A neutral Y-on-Zn antisite (Y_Zn) in Y2ZnS4 thiospinel (28-atom cell, from the pure elements) was studied in MACE-MPA-0 (machine-learned potential), where its energy of formation equals -2.36 eV.
Within optB88-vdW, a 2D sheet of Nb2SeS3Br4 (space group Cm, monoclinic) (2 layers) is found to have an electron affinity χ of 4.37 eV.
Within DFT (LDA), a 2D sheet of TlGaSeTe (space group R3m, rhombohedral) (1 layer) (remark: doubtful: it includes the strain energy of another functional's geometry) is found to have a formation energy from the elements of -0.14 eV per atom.
Substitutional Al on the Si site (Al_Si) in HfPtSi (space group Pnma, orthorhombic) (1 in 8) was studied in DFT-PBE, where its substitution energy equals 0.60 eV.
Within PBE+D3(BJ), Bi substituting for Te in Sn2S2SeTe (space group P3m1) (under -0.75% of biaxial strain in the (0001) plane (on the ordered crystal's own axes), 1 in 4) is found to have a density of states within about 0.4 eV of the Fermi energy of 0.278 states/eV per atom.
A (0001)-oriented surface of ScInO3 (space group R-3, rhombohedral) (14.3 Å film) was studied in DFT-PBEsol, where its electron affinity χ equals 3.36 eV.
Hf6ZrTiN8 (space group Fm-3m, cubic) was studied in DFT-PBEsol (remark: doubtful: it includes the strain energy of another functional's geometry), where its formation energy from the elements equals -1.95 eV per atom.
Within PBE0@PBE, a (111)-oriented surface of C (space group Fd-3m, cubic) (22.7 Å film, hydrogen-capped) is found to have an ionisation energy of 4.28 eV.
TaS4 (space group P4/mcc) was studied in SevenNet-l3i5 (machine-learned potential), where its volume equals 19.3 A^3/atom.
Within DFT (LDA), a 2D sheet of ZrSeTe (space group P3m1, trigonal) (5 layers) (remark: doubtful) is found to have a work function Φ of 5.18 eV.
CSi7 (space group Pm) was studied in DFT-PBE, where its formation energy from the elements equals 0.15 eV per atom.
Substitutional Cl on the S site (Cl_S) (next to 3 Ta) in TaWS4 (space group P-6m2, hexagonal) (6.25% Cl) was studied in PBE+D3(BJ), where its lattice parameter along the a axis equals 3.224 Å, its c-axis lattice parameter equals 12.10 Å, its average nearest-neighbor distance at the 3-coordinate dopant site equals 2.538 Å and its ΔV/V (per-atom volumes) equals 0.324 %.